Computed values

r²SCAN and HSE06 gives Gd4O12Zr3 in P-1, #2 a static dielectric constant κ of 20.6.
r²SCAN predicts that Ca2YSbO6 in R3 has a static dielectric constant κ of 13.7.
r²SCAN and r²SCAN+rVV10 gives SiAs4Se8 in F-43m a static dielectric constant κ of 27.4.
r²SCAN gives HgS2Zn in Pmn2_1, #31 a static dielectric constant κ of 13.6.
r²SCAN gives Ba2N3W in P-1, #2 a static dielectric constant κ of 17.8.
r²SCAN+U and HSE06 predicts that NiO6Sc2Ti in R3, #146 has a static dielectric constant κ of 19.1.
r²SCAN gives O3PbTi in P2/c, #13 a static dielectric constant κ of 15.7. Experimentally, O3PbTi (perovskite, P4mm) has a static permittivity of 190 (practical ceramic, possibly modified).
r²SCAN predicts that tetragonal O3PbTe has a static dielectric constant κ of 23.8.
r²SCAN gives quartz-type BO4P in P3_121, #152 a static dielectric constant κ of 5.6.
r²SCAN predicts that SnSiF6 in C2/c has a static dielectric constant κ of 19.0.
r²SCAN predicts that cubic AlF3 has a static dielectric constant κ of 4.6. As measured, AlF3 (R-3c) has a static permittivity of 6.
r²SCAN and r²SCAN+rVV10 predicts that In2S2Se2Sr in Cccm, #66 has a static dielectric constant κ of 10.2.
r²SCAN+U and HSE06 gives Mn2O8Pd3 in C2/m, #12 a static dielectric constant κ of 12.0.
r²SCAN predicts that Pr2S5Th in Pnma, #62 has a static dielectric constant κ of 18.9.